CoSi2 (space group Fm-3m), Al diffusion by exchange with a vacancy, on the Si sublattice, in a pair with one Si vacancy / PBEsol on r²SCAN geometries (remark: the same calculation in r2SCAN missed its lab check; a structure wasn't relaxed in its final electronic state; a saddle isn't fully relaxed; an upper bound) / Q at fixed vacancy concentration: 1.65 eV
initially bare GaN(10-10), after adsorbing 1.0 HCl per nm², reaction HCl(g) → HCl(surface, split or whole), 0.99 nm² cell / RPA@PBEsol//r²SCAN+rVV10 (remark: not checked against measurements) / ΔEr averaged over coverage from 0 to this value: -2.96 eV
second transition state in the aqueous cleavage of the Si-N bond of Si(NH2)(OH)2-N(SiH3)2 (a cluster model of silicon nitride) by acid hydrolysis with H3O⁺, 3 further explicit waters, etchant at 1 mol/L, associative path; at this point: H transfer / B3LYP-D4/C-PCM / d(Si–N) for the bond to the leaving group: 1.749 Å / imag. freq. (abs. value): 490 cm⁻¹
amorphous Si3N4 with 4.3 NH2 and 4.3 NH per 100 Å² of surface, reaction NH2* + butanal → N=C4H8* + H2O, 10 Pa gas pressure, 1.16 nm² cell / transition-state theory on rev-vdW-DF2//r²SCAN+rVV10 (remark: this method missed its lab check on sticking probabilities; its edge-sharing tetrahedra may be unusually reactive; one patch of a glass that a learned potential made; the slab has a lower form; with estimated vibrations) / log10 of the net rate per site in s⁻¹ at 150 °C, for this reaction in the absence of competing ones: -11.5 / log10 of the net rate per site in s⁻¹ at 250 °C, for this reaction in the absence of competing ones: -9.6 / log10 of the net rate per site in s⁻¹ at 350 °C, for this reaction in the absence of competing ones: -8.3 / log10 of the net rate per site in s⁻¹ at 450 °C, for this reaction in the absence of competing ones: -7.3
Ge_3≡Ge• + H near the Al2O3/Ge(001) interface, 0.5 Å from the bottom Al2O3/Ge(001) interface (interface 2), on the Ge side / DFT-r2SCAN (remark: one site in one model; a lower structure may be missing; not checked against measurements) / BE w.r.t. interstitial H at 6.8 Å into Ge (BE > 0 if bound, EF = E_VBM of Ge): 1.90 eV / Eb (relative to H_i at 6.8 Å depth in Ge, EF = EV + Eg/2 of Ge, positive if bound): 1.90 eV / binding energy relative to interstitial H at a depth of 6.8 Å in the Ge (positive if bound) with the Fermi level at the Ge conduction band minimum: 1.72 eV
gas-phase reaction [NbCl5]2 → 2 NbCl5 / a collision-limit estimate on CCSD(T)//PBE0-D3(BJ) (remark: not checked against measurements; at the collision or kT/h limit) / log₁₀ of the upper-bound high-pressure-limit rate coefficient in s⁻¹ at 300 °C: 13.1
gas-phase dissociative ionization e⁻ + InEt(hmds) → InEt⁺ + hmds + 2 e⁻, hmds: bis(trimethylsilyl)amido / B2GP-PLYP-D3(BJ)//ωB97X-D3(BJ) (remark: not checked against measurements) / thermochemical threshold at 0 K: 9.10 eV
rutile GeO2, diffusion of Ge-site Si via Ge vacancies, path: the lowest for long-range travel along one line, charge -4 / DFT-PBEsol (remark: not checked against measurements) / migration barrier: 2.63 eV
S substituting for Si at the coincidence interface of B20 CoSi(001) with Ru(0001), substituting on the most compressed Si site, one solute atom per 0.96 nm², matched at 5:15 surface cells, rotated by 11.6°, Ru strained by 2.5% and -1.4% / DFT-r2SCAN (remark: not checked against measurements; an idealized interface, with no sites tried inside the Ru; the host has moments that may be an artifact; the interface was relaxed in a higher electronic state) / solute segregation energy, referenced to a substitutional site in bulk CoSi (negative values favour segregation): -0.31 eV
unsupported 5-cation-layer ZrO2 (101) slab cleaved from the tetragonal P42/nmc phase, indexed with a = 3.6 Å, b = 3.6 Å, c = 5.2 Å, coverage of 4 HF per 45 Å² on each surface / LDA on r²SCAN+rVV10 geometries (remark: not checked against measurements) / surface energy (mean of both faces, relative to the crystal and free HF at 0 K): -1.14 J/m^2 / energy above the monoclinic bulk (space group P21/c), with HF referenced to the free molecule at 0 K: -268.8 meV per cation / polymorph energy of the bulk from which the slab was cut, measured from the monoclinic (P21/c) bulk: 54.7 meV per cation / binding energy per adsorbed HF relative to the pristine film (negative for favorable binding): -1.810 eV
gas-phase dissociative electron attachment e⁻ + CuCp(py) → Cu(py) + Cp⁻, py: pyridine / r²SCAN-D4//ωB97X-D3(BJ) (remark: not checked against measurements) / thermochemical threshold at 0 K: 1.62 eV
otherwise H-covered Si(001)-2×1, with its top three layers of Ge, reaction Cl* + H* → HCl(g) (recombinative desorption; both atoms leave one Ge atom) with both atoms from the first of two neighbouring top atoms that aren't dimerised (GeH-Cl and GeH-H), 2.36 nm² supercell / RPBE//r²SCAN+rVV10 (remark: r2SCAN+rVV10 missed its lab check on barriers) / forward activation energy: 1.52 eV / reverse barrier height with respect to the products in their adsorbed state: 0.84 eV
wurtzite-structure AlN with 16.7% of its cation sites occupied by Y, (0001) film, εxx = εyy = 0%, single SQS cell (Al40Y8N48), single ferroelectric domain / DFT (LDA) (remark: not checked against measurements) / elastic tensor component C11: 312 GPa / elastic tensor component C12: 144 GPa / elastic tensor component C13: 124 GPa / elastic tensor component C33: 278 GPa / elastic tensor component C44: 92 GPa
Si, Al–Fe complex (Al_{Si}–Fe_{i}), charge +1, spin 2, about Cs symmetry, nucleus: Si with 4 Si at 2.34 to 2.36 Å, 4.81 Å from the atom with the most spin, mean of 2 alike / r²SCAN on HSE06 geometries (remark: the isotropic part lacks core polarization) / A_iso(²⁹Si): -3.89 MHz / axial spin-dipolar term b of the ²⁹Si A-tensor (A∥ = a_iso + 2b): -1.46 MHz
non-crystalline SiCN hydrogenated to 39 at.% H (cell formula Si36N22C28H54), reaction Si-CH3 + HBr → Si-Br + CH4 of one molecule with one Si-CH3 bond, at one 1.87 Å bond taken as typical, where the attacked silicon bonds to 1 H and 3 C and the departing carbon to 3 H and 1 Si, making angles of 105°, 113° and 114° with the bond / PBE0-D3(BJ) on r²SCAN+rVV10 geometries (remark: not checked against measurements; the glass is a bond-switching model) / E(pre-reaction complex) − E(empty glass) − E(free molecule): -0.22 eV
tetragonal P42/nmc Hf0.5Zr0.5O2 with Gd and Ta substituting 12.5% and 12.5% of the cations, respectively, no applied stress, one SQS realization with cell contents Hf12Zr12Gd4Ta4O64 / DFT-PBEsol (remark: not checked against measurements; 4f levels left out) / theoretical band gap Eg (counting any defect levels): 3.78 eV
dried amorphous SiO2 with strained, exposed Si sites and 1.4 free OH/nm², gain peak (mostly the antisymmetric C-H stretch of CH3 bonded to Si) in the infrared difference spectrum (after less before, reacting groups only, field normal to the surface, 20 cm-1 line width) of the step O-H* + SiMe3(NMe2) → O-SiMe3* + HNMe2, 1.5 nm² surface cell / r²SCAN+rVV10 (remark: not checked against measurements; one small patch, and a learned potential made the glass; the product may have lower forms) / IR intensity gained per cell (single-line equivalent at equal height): 7.2 km/mol
hydroxylated HfO2 (monoclinic) (-111), 2.3 terminal + 2.3 bridging OH/nm^2, reaction O-H* + Ir(acac)3 → O-Ir(acac)2* + Hacac (first ligand exchange), 1.31 nm² supercell / r²SCAN+rVV10 (remark: not checked against measurements) / desorption energy of the volatile product: 1.99 eV
polar orthorhombic Hf0.5Zr0.5O2 with both Si substitution (6.25% of cation sites) and uncompensated O-site vacancies (3.12% of O sites), zero stress, single Hf15Zr15Si2O62 SQS, single domain, axis 1 ∥ long axis, axis 3 ∥ P (fluorite reference) / DFT (LDA) (remark: not checked against measurements; uncertain, as one strain is very soft; functionals disagree widely) / piezoelectric tensor component d33: -3.0 pm/V
two adjacent S vacancies across the layer in suspended single-layer 1T-SnS2 / DFT-HSE06 (remark: such values missed their lab check) / (1-/0) defect level above the top of the valence band: 2.73 eV / (1-/0) defect level below the bottom of the conduction band: -0.21 eV / Fermi-level position of the 0/-1 charge-state transition, with the vacuum level as zero: -4.71 eV / (2-/1-) defect level above the top of the valence band: 2.97 eV / (2-/1-) defect level below the bottom of the conduction band: -0.45 eV / Fermi-level position of the -1/-2 charge-state transition, with the vacuum level as zero: -4.47 eV
rock-salt TiC (space group Fm-3m), Ni on Ti's site / DFT-PBEsol (remark: not checked against measurements) / V_rel: -2.9 Å3 / rate of change of formation energy with (001) in-plane biaxial tensile strain: 74 meV/% / strain derivative of the defect formation energy under uniaxial tension along [100]: 30 meV/%
antipolar orthorhombic (Pbca) ZrO2 with Ge on 6.25% of the cation sites and uncompensated vacancies on 3.12% of the O sites, stress-free, one quasi-random Zr30Ge2O62 cell / DFT (LDA) (remark: not checked against measurements) / smallest pseudocubic lattice constant: 4.976 Å / intermediate pseudocubic lattice constant: 5.055 Å / longest edge of the pseudocubic cell: 5.216 Å
amorphous InGaZnO4, Ga atom (bonded to 4 O at 1.79 to 1.90 Å), defect-free, quenched sample 4 / r²SCAN with semicore states (remark: such values missed their lab check; a learned potential made the glass) / ⁷¹Ga quadrupole coupling constant (C_Q): -26.6 MHz
wurtzite-structure AlN containing 8.33 at.% gallium and 8.33 at.% lanthanum relative to total cations, single-domain, fully relaxed Al40Ga4La4N48 supercell, one special quasi-random structure / r²SCAN+rVV10 (remark: this method missed its lab check) / piezoelectric tensor component d33: 6.2 pm/V / piezoelectric tensor component d31: -2.6 pm/V / piezoelectric tensor component d15: -5.3 pm/V / thin-film piezoelectric coefficient d33,f along c, substrate-clamped: 4.49 pm/V
CH2NC(a) → CH2(a) + CN(a), IrAl(110), Al/Ir termination / r²SCAN+rVV10//rev-vdW-DF2 (remark: the same calculation in rev-vdW-DF2 missed its lab check) / activation energy from the adsorbed reactant: 0.44 eV
reaction Ni(tmeda)Cl2* → Ni(CH3N(CH3)CH2CHN(CH3)CH3)Cl2* + H* on Al/Ni-terminated NiAl(110), tmeda: tetramethylethylenediamine / optB88-vdW//rev-vdW-DF2 (remark: this method puts whole depositions too far uphill) / reaction energy at infinite separation of the adsorbed species: -0.42 eV
one Na atom on free-standing pristine monolayer 1T-HfSe2, where it lands / r²SCAN+rVV10 / q_Bader(Na): 0.90 e / nearest-neighbor Na–Se distance: 2.83 Å
gaseous TiMeCl, name: chloro(methyl)titanium / B2GP-PLYP-D3(BJ)//ωB97X-D3(BJ) (remark: not checked against measurements; spin-contaminated) / vertical electron affinity EA_v: 0.67 eV
hydroxylated α-Al2O3(0001) with 5.1 terminal OH and 5.1 bridging OH per nm², with H2S adsorbed, molecular adsorption, coverage 0.73 nm⁻² / r²SCAN+rVV10 / shortest donor-H-to-acceptor distance in S-H···O hydrogen bonds from the adsorbate: 1.96 Å / largest S-H bond length change upon adsorption: 0.018 Å
Th at the Ir(111)/3C-SiC(111) coincidence interface with Si-terminated SiC, on the most loosely packed Ir site, 0.77 nm²/solute, 4:3 matched surface cells, rotated 30°, SiC strained by 1.9%/1.9% / DFT-r2SCAN (remark: not checked against measurements; an idealized interface, with no sites tried inside the SiC) / segregation energy from substitutional solution in bulk iridium (negative when the solute is bound): -1.76 eV
Co (space group P63/mmc), (0001) cleavage through a layer of substitutional Mg on Co sites, Mg coverage 4.78 atoms nm⁻² or 1 per 4 primitive 1×1 cells, no net cell charge, cleavage through a 1.98 Å interlayer gap / DFT-PBEsol / normal traction Tn at rigid opening δ = 0.25 Å: 25.1 GPa / normal traction Tn at rigid opening δ = 0.45 Å: 31.6 GPa / normal traction Tn at rigid opening δ = 0.55 Å: 32.2 GPa / normal traction Tn at rigid opening δ = 0.65 Å: 31.7 GPa / normal traction Tn at rigid opening δ = 0.9 Å: 27.3 GPa / normal traction Tn at rigid opening δ = 1.4 Å: 16.7 GPa
addition RuOF4(g) + H2(g) → RuH(OH)F4(g) / ωB97X-D3(BJ) / q(Ru) (Hirshfeld, reactant 1): 1.00 e / length of the reacting H–H bond in the second reactant: 0.76 Å / Mayer bond order of the reactive hydrogen–hydrogen bond in reactant 2: 1.00